Computed values

HfO$_2$ (polar orthorhombic, No. 29) doped with V on 3.12% of cation sites and N on 1.56% of anion sites (0 GPa, Hf$_{31}$VO$_{63}$N quasirandom supercell, single configuration) was studied in r2SCAN+rVV10, where its mean atomic charge of V from Bader analysis equals 2.19 e, its mean atomic charge of Hf from Bader analysis equals 2.73 e, its mean atomic charge of O from Bader analysis equals -1.36 e and its mean atomic charge of N from Bader analysis equals -1.18 e.